Ta2C (P-3m1); PBEsol on rescaled r²SCAN geometries; formation enthalpy: -0.7 eV per atom [lab value: Ta2C (hexagonal): formation enthalpy = -0.701 eV/atom (298 K)]
Ti solute at the Σ9(221)[1-10] STGB in fcc Cu, Γ = 1/0.77 atoms/nm²; PBEsol (remark: only its sign in r2SCAN was checked against measurements); free-surface minus interface segregation energy per solute atom (Rice-Wang, negative = embrittling), with the solute at its as-cleaved surface site: 0.54 eV
bixbyite In2O3 (Ia-3, No. 206), magnesium on the indium site, charge 0, spin 1/2, on the In site with 6 O at a mean 2.19 Å, about C2 symmetry, nucleus: In with 6 O at 2.12 to 2.23 Å, 2.23 Å from the atom with the most spin, mean of 2 alike; DD-PBE0 on HSE06 geometries (remark: a lower, rearranged state exists); ¹¹⁵In nuclear quadrupole coupling constant: 138 MHz; integrated spin magnetization in the atom's Voronoi volume: -0.004 electrons
Ti at the Σ13 symmetric tilt grain boundary of bcc Mo with boundary plane (431) and tilt axis [-111], substitutional at the most open Mo site, one solute per 1.01 nm²; r2SCAN (remark: this method missed its lab check); impurity segregation energy with respect to the substitutional position in bulk Mo (negative = attractive): -0.04 eV
the gas-phase dissociative ionization e⁻ + GaEt → Ga + C2H5⁺ + 2 e⁻; r²SCAN-D4//ωB97X-D3(BJ) (remark: not checked against measurements); minimum energy thermochemically required for the reaction at 0 K: 10.49 eV
amorphous InGaZnO4 (cooled at 3 K/ps), O atom (bonded to 2 In and 1 Ga; 2.89 Å from the defect) at an O vacancy holding two H (charge +2; as one H on metal and a hydroxyl; the missing O was bonded to 2 In and 1 Zn; nearest metals In at 2.1 Å, Zn at 2.1 Å, In at 2.2 Å, Ga at 2.9 Å and Zn at 3.4 Å); r2SCAN (remark: such values missed their lab check; a learned potential made the glass); ¹⁷O C_Q: 4.98 MHz; η (EFG): 0.41
zinc-blende GaP (F-43m), vacancy of P, charge 0, spin 1/2, about Cs symmetry, nucleus: Ga with 4 P at 2.36 to 2.37 Å, 3.92 Å from the atom with the most spin, mean of 2 alike; r²SCAN on HSE06 geometries (remark: this charge is never the stable one; the isotropic part lacks core polarization; in a test radical the isotropic part was over 25% off the all-electron value); isotropic hf interaction constant a of ⁶⁹Ga: 58.7 MHz; dipolar hyperfine coupling T(⁶⁹Ga) (A∥ = A_iso + 2T): 3.64 MHz
180° DW on (11-20) in wurtzite-type Al0.833Mg0.083Zr0.083N, armchair domain wall, single random-alloy snapshot (240 sites); PBEsol on r²SCAN+rVV10 geometries (remark: not checked against measurements); domain wall energy per unit area: 251 mJ/m²; mean domain-wall motion barrier (rigid planar wall, one step): 210 mJ/m²